{"formula": "NpFe2Si2", "sg": "I4/mmm", "case": "(100) surface, 7.8 Å film", "xc": "DFT (LDA)", "remark": "doubtful", "electron work function [eV]": 4.6}
{"formula": "CaInN", "case": "(100) film, about 11 Å thick (on the ordered crystal's own axes)", "xc": "DFT-r2SCAN", "DOS within ~0.2 eV of E_F [states/eV per atom]": 0.158}
{"formula": "zirconium iron antimonide ZrFeSb", "sg": "P6₃mc", "case": "(11-20) face, film thickness 10.8 Å", "xc": "DFT (LDA)", "DOS within ~0.2 eV of E_F [states/eV per atom]": 1.051, "electron spin polarization in an energy window around E_F [%]": -40.62, "largest on-site spin moment [μB]": 2.233}
{"formula": "calcium mercury iodide CaHgI₂", "sg": "R-3m", "case": "(11-20) face, film thickness 19.7 Å", "xc": "DFT-HSE06", "γ_surf [J/m2]": 0.2}
{"formula": "yttrium iridium platinum silicide YIrPtSi₂", "sg": "P4/nmm", "case": "(100) face, film thickness 4.1 Å", "xc": "HSE12", "DOS within ~0.2 eV of E_F [states/eV per atom]": 0.568}
{"formula": "RuI3", "sg": "R-3", "case": "sheet, 2 layers", "xc": "PBEsol+DMFT", "largest screened d-shell local moment in the paramagnetic phase [μB]": 0.546, "largest instantaneous d-shell magnetic moment [μB]": 1.485, "quasi-particle mass in units of the bare band mass": 1.517}
{"formula": "RuCoNiCu₂Al₅", "sg": "Amm2", "xc": "DFT (LDA)", "calculated band gap [eV]": 0.0}
{"formula": "KIO3", "sg": "R3", "case": "S substituting for O (site 2 of 4), 1 in 24", "xc": "DFT-r2SCAN", "lattice parameter a [angstrom]": 12.77, "c [angstrom]": 7.976, "average distance from the dopant site to its nearest neighbor [angstrom]": 2.296, "change in average atomic volume [%]": 4.167}